DFT results

Within r2SCAN meta-GGA, rhombohedral Cr1 O6 Y3 [R-3] (temperature: 300, grain: 20) is found to have a four-phonon contribution to the total scattering rate of heat-carrying phonons at 300 K (BTE, r2SCAN) of 1.9 % and a MFP below which phonons contribute 50% of κ_lat at 300 K (r²SCAN, BTE) of 125.9 nm. arsenopyrite-type RuSbTe [P21/c] was studied in AMSET without the carriers' screening of phonons (r²SCAN's bands fitted to HSE06's, with spin-orbit coupling), where its n-type carrier mobility at 600 K computed with AMSET equals 7 cm2/V·s, its maximum n-type power factor at 600 K (AMSET) equals 40.5 μW/(cm K²), its Seebeck coefficient calculated with AMSET at 600 K and an electron concentration of 10¹⁹ cm⁻³ equals -587 μV/K, its maximum figure of merit zT under electron doping at 600 K using an assumed lattice thermal conductivity equals 1.23, its electron mobility μe at 600 K along the second-highest-mobility axis (AMSET) equals 6 cm2/V·s and its polar optical phonon scattering rate of electrons in the pure crystal at 600 K equals 94.9 per ps.